Simulation summary

r2SCAN+rVV10 run on SrCuCrAs2(100) slab (I-4m2, #119), t_film = 6.0 Å finished: work function = 3.77 eV
vdW-DF run on Y2IrNi(010) slab (P2_1/m, #11), t_film = 6.1 Å finished: work function = 2.82 eV
r²SCAN run on Zr2PdSi2(100) slab (Immm, #71), t_film = 5.7 Å finished: work function = 3.91 eV
GGA-PBEsol run on Ti2MoSb(110) slab (P4/mmm, #123), t_film = 12.0 Å finished: work function = 4.39 eV
r²SCAN run on Sc2Ag2Al(110) slab (Cmmm, #65), t_film = 8.4 Å finished: work function = 3.26 eV
r²SCAN run on Sc5BiSe4 (Immm), (100) surface, 7.8 Å film finished: work function = 3.40 eV
LDA run on HfPt2Au(110) slab (P4/mmm, #123), t_film = 7.3 Å finished: work function = 5.16 eV
r²SCAN run on Sc2NbZn (P4/mmm), (110) surface, 6.5 Å film finished: work function = 3.54 eV
GGA-PBEsol run on Cr5NiS8 (P-1), (100) surface, 10.1 Å film (remark: not the ground state) finished: work function = 5.09 eV
BEEF-vdW run on LaRuCoB2(100) slab (I-4m2, #119), t_film = 9.4 Å finished: work function = 4.19 eV
BLYP run on Ba2SrAg(010) slab (Pnma, #62), t_film = 5.5 Å finished: work function = 0.25 eV
GGA-PBEsol run on Ti3Co2Cu, film, in (110) orientation,, slab thickness of about 8 Å finished: work function = 4.04 eV
v2-sregTM run on Sr2Ir(110) slab (Fm-3m, #225), t_film = 10.1 Å finished: work function = 3.00 eV
HSEsol run on YbMgSn(10-10) slab (P-62m, #189), t_film = 13.0 Å finished: work function = 3.17 eV
HSE12s+SOC run on Y4NbN5(100) slab (I4, #79), t_film = 11.2 Å finished: work function = 2.04 eV
r²SCAN run on Sc5CN4 (I4/m), (110) surface, 10.1 Å film finished: work function = 3.71 eV